PbHgI4 (Cm) by r²SCAN+rVV10 => V/N 41.5 Å³ per atom
CsLaCdTe3 (Cmcm) by DFT-HSE06 => calculated smallest direct gap 2.46 eV
Y3IrBr3 (P21/m) by r²SCAN+rVV10 => V/N 28.5 Å³ per atom
AgAuS (Fddd) by DFT-r2SCAN (remark: without LO-TO splitting) => top zone-centre optical mode 348 cm^-1
Ba2NiSi (Pbcm) by DFT-r2SCAN => heat of formation -0.26 eV/atom
TaCr2H3 (R-3m), element: H by PET-OMat, harmonic (on a structure that the potential relaxed and DFT didn't) => lowest Γ-point optical phonon frequency from a machine-learned potential (negative if imaginary) 98 cm^-1, highest Γ-point phonon frequency without LO-TO splitting (machine-learning potential) 1606 cm^-1, MLIP-predicted frequency of the softest cell-doubling mode (negative for an unstable mode) 74 cm^-1, MLIP minimum phonon frequency ω_min (negative if imaginary, otherwise 0) 0 cm^-1, highest phonon wavenumber calculated with a machine-learning force field 1606 cm^-1, average vibrational frequency calculated with a machine-learned force field 736 cm^-1
KSnVO4 (P2_13) by r²SCAN+rVV10 => V/N 18.0 Å³ per atom
LiSi(CN2)N (P3m1) by DFT-HSE06 => V/N 9.9 Å³ per atom